formula  system  method  remark  result
V_O–NH complex near the o-Hf0.5Zr0.5O2(100)/a-Al2O3 interface  0.0 Å into the amorphous Al2O3 from interface 1  HSE  one site in one model; a lower structure may be missing; not checked against measurements  binding energy (positive if bound) relative to a free NH radical (Fermi level at mid-gap of orthorhombic Hf0.5Zr0.5O2) 3.36 eV
near-interface O vacancy with added NH, for a-ZrO2 on a-Al2O3  0.1 Å into the amorphous Al2O3 from interface 1  r²SCAN  one site in one model; includes a wider rearrangement of the stack; a lower structure may be missing; not checked against measurements  binding energy (positive if bound) relative to a free NH radical, charge +2 before and after 2.04 eV; binding energy relative to an isolated NH radical (positive if bound) with the Fermi level at the valence band maximum of amorphous ZrO2 2.04 eV; binding energy of NH relative to the free radical (Fermi energy at the centre of the band gap of amorphous ZrO2, positive if favourable) 4.38 eV
near-interface O vacancy with added NH, for a-La2O3 on a-SiO2  1.8 Å into the amorphous La2O3 from interface 1  HISS  one site in one model; the defect moves or rebonds away from this site; a lower structure may be missing; the passivant doesn't stay bonded at the defect; includes a wider rearrangement of the stack; an unsure charge correction; not checked against measurements  binding energy (positive if bound) relative to a free NH radical, charge +2 before and after 2.14 eV; binding energy relative to an isolated NH radical (positive if bound) with the Fermi level at the valence band maximum of amorphous La2O3 12.48 eV; binding energy of NH relative to the free radical (Fermi energy at the centre of the band gap of amorphous La2O3, positive if favourable) 2.56 eV